Computed values

SrIn4 in I4/mmm, wavelength: 633, thickness: 10 by PBEsol -> lowest plasma energy Ep over electric-field directions 2.74 eV, ratio of the second-largest to the largest principal plasma energy 1, reflectivity at 633 nm 62 %, negative of the ratio of the real to the imaginary part of the permittivity at 633 nm 0.07, color coordinate L* 85, color coordinate a* -2